[r²SCAN] HfSiO4 in I41/amd, P on Si's site next to a vacancy of Hf, charge -3 (remark: such values missed their lab check, which had only other elements): Hf 4f binding-energy shift from the defect-free crystal in the initial-state approximation (average of 2 atoms 4.3 Å from the defect center) = -1.31 eV, initial-state Hf 4f core-level shift ΔEB with respect to the perfect crystal for the atom at 4.5 Å from the defect centre = -0.48 eV